Calculated properties

hexagonal TaB2 | CHGNet 0.3.0 (machine-learned potential) | lowest optical phonon at the zone centre (negative if imaginary) -107.6 cm⁻¹
In2SeS [P-6m2] | PET-OMAD-S+D3(BJ) (machine-learned potential) | lowest optical phonon at the zone centre (negative if imaginary) 22.69 cm⁻¹
CuPt-ordered Ga0.5Al0.5As [R3m, #160], -4.5% strain along [0001], no Poisson relaxation | GGA-PBEsol | lowest optical phonon at the zone centre (negative if imaginary) 53.72 cm⁻¹
CdRh2O4 [Fd-3m, #227], in the unit cell of ZnRh2O4 | GGA-PBEsol | lowest optical phonon at the zone centre (negative if imaginary) 131.8 cm⁻¹ | birefringence (extraordinary less ordinary index) 0.000
AlH3 [R-3c], +1% uniaxial strain along [0001] | PET-OMAD-S (machine-learned potential) | lowest optical phonon at the zone centre (negative if imaginary) 268.1 cm⁻¹
GeZn2PAs [P4mm, #99] | PET-OMat-S (machine-learned potential) | lowest optical phonon at the zone centre (negative if imaginary) -96.78 cm⁻¹
Sb2Se2Te [R-3m], +3% biaxial strain in the (0001) plane | PBE+D3 | lowest optical phonon at the zone centre (negative if imaginary) 45.93 cm⁻¹
ScGaSb2 [P3m1, #156], in the unit cell of AlGaSb2 | LDA | lowest optical phonon at the zone centre (negative if imaginary) -27.45 cm⁻¹